DFT results

- Rb2PdI6 [Fm-3m], uniaxial strain ∥ [111]: +3%: HSE06+D3(BJ) computed band gap 0.41 eV
- 1T-PdTe2: RPBE density of states within about 0.2 eV of the Fermi level 0.492 states/eV per atom, mean Fermi velocity 6.107 10⁵ m/s
- FePt2Ni [P4/mmm]: revPBE computed band gap 0.00 eV
- GaIn3N4 [P-43m]: SevenNet-l3i5 (machine-learned potential) volume 14.9 Å³ per atom
- NaBr [Fm-3m], on the lattice of NaCl: HSE06@PBE computed band gap 6.01 eV [experimental value: unstrained NaBr (NaCl structure, Fm-3m): band gap 7.5 eV]
- Sr2ScNbO6 [P4/mmm]: SevenNet-l3i5 (machine-learned potential) lowest optical phonon at the zone centre (negative if imaginary) -177.2 cm⁻¹
- Ta2TiMoO8 [Imm2]: PET-OMat-S (machine-learned potential) shear modulus (Hill average) 85.12 GPa, Young's modulus (Hill average) 223.2 GPa
- HfVO4 [Cmmm], using the TiVO4 cell parameters: PBE net magnetic moment 0.17 μB per atom
- Ti4CN [I-4m2], biaxially strained by -1% in the (001) plane: GFN1-xTB (tight binding) energy relative to the unstrained cell 2.220 meV/atom, mean in-plane stress, positive in tension -3.102 GPa
- Sr4V3O10 [I4/mmm], -0.5% biaxial strain in the (001) plane: PBE lattice constant a 3.831 Å, lattice constant c 28.35 Å, density 5.293 g/cm³, mean distance to the nearest neighbour 2.093 Å, shortest distance from O to its first shell of neighbours 1.916 Å, longest distance from O to its first shell of neighbours 1.992 Å
- Pt2GeSi [Pmc21]: MACE-MPA-0 (machine-learned potential) volume 16.0 Å³ per atom
- InGaAlP3 [P3m1], uniaxial strain ∥ [1-100]: -1.5%: PBE volume 22.5 Å³ per atom